First-principles data

HSE06 predicts that InBrF2 in P3221 has a calculated band gap E<sub>g</sub> of 2.98 eV.

r2SCAN gives HfTi<sub>2</sub>C<sub>2</sub>(0001) in R-3m a surface energy of 1.79 J/m².

r2SCAN gives TlBa<sub>4</sub>In<sub>3</sub>O<sub>10</sub> in Pma2 a shear modulus μ of 41 GPa and an elastic modulus (E) of 108 GPa.

r²SCAN+U gives Mg<sub>2</sub>MnGeO<sub>6</sub> in R3 a shear modulus μ of 120 GPa and an elastic modulus (E) of 300 GPa.